Computed values

ωB97M-V without VV10//ωB97X-D3(BJ) predicts that gaseous Nb(NtBu)Cl3 (name: (tert-butylimido)trichloroniobium) has a μ of 3.02 D. scalar-relativistic r²SCAN gives the isolated neutral C–Ar diatomic system (lowest electronic state found, positive when Ar carries the partial positive charge) a dipole at 0.8 Å internuclear separation of 1.93 D, a dipole at 0.9 Å internuclear separation of 2.50 D, a dipole at 1 Å internuclear separation of 3.08 D, a dipole at 1.1 Å internuclear separation of 3.57 D, a dipole at 1.2 Å internuclear separation of 3.90 D and a dipole at 1.3 Å internuclear separation of 4.04 D. scalar-relativistic r²SCAN gives the isolated neutral Ti–Nb diatomic system (lowest electronic state found, positive when Nb carries the partial positive charge) a dipole at 0.6 Å internuclear separation of -2.66 D, a dipole at 0.7 Å internuclear separation of -2.44 D, a dipole at 0.8 Å internuclear separation of -1.13 D, a dipole at 0.9 Å internuclear separation of 0.73 D, a dipole at 1 Å internuclear separation of 0.67 D and a dipole at 1.1 Å internuclear separation of 0.60 D. scalar-relativistic r²SCAN predicts that the isolated neutral P–Pd diatomic system (lowest electronic state found, positive when Pd carries the partial positive charge) has a dipole at 2 Å internuclear separation of 2.34 D. ωB97M-V without VV10//ωB97X-D3(BJ) predicts that gaseous AlMe2(SiCl3) (name: dimethyl(trichlorosilyl)aluminium) has a μ of 3.33 D. scalar-relativistic r²SCAN predicts that the isolated neutral He–Cr diatomic system (lowest electronic state found, positive when Cr carries the partial positive charge) has a dipole at 2 Å internuclear separation of -1.64 D, a dipole at 2.2 Å internuclear separation of -1.27 D, a dipole at 2.4 Å internuclear separation of -0.96 D, a dipole at 2.6 Å internuclear separation of -0.70 D and a dipole at 2.8 Å internuclear separation of -0.51 D. ωB97M-V without VV10//ωB97X-D3(BJ) predicts that gaseous Ga(SiH3) (name: (silyl)gallium) has a μ of 1.59 D. scalar-relativistic r²SCAN predicts that the isolated neutral V–Cs diatomic system (lowest electronic state found, positive when Cs carries the partial positive charge) has a dipole at 1.3 Å internuclear separation of -0.48 D, a dipole at 1.4 Å internuclear separation of -0.23 D, a dipole at 1.5 Å internuclear separation of 0.10 D, a dipole at 1.6 Å internuclear separation of 0.52 D, a dipole at 1.8 Å internuclear separation of 1.97 D and a dipole at 2 Å internuclear separation of 5.44 D. ωB97M-V without VV10//ωB97X-D3(BJ) predicts that gaseous AlMe2I (name: iododimethylaluminium) has a μ of 2.12 D. scalar-relativistic r²SCAN predicts that the isolated neutral B–S diatomic system (lowest electronic state found, positive when S carries the partial positive charge) has a dipole at 1.3 Å internuclear separation of 0.07 D and a dipole at 1.4 Å internuclear separation of -0.23 D. PBE0-D3(BJ) gives gaseous AlH2(NMe2) an electric dipole moment of 0.97 D, a HOMO level of -6.48 eV, a calculated ΔE_HOMO-LUMO of 5.61 eV, a ZPE correction to the electronic energy of 251.5 kJ/mol, a standard-state entropy at 298 K of 313 J/(mol K) and a harmonic vibrational frequency of the most intense IR band of 1929 1/cm. ωB97M-V without VV10//ωB97X-D3(BJ) predicts that gaseous MoCl2 (name: molybdenum dichloride) has a μ of 2.71 D.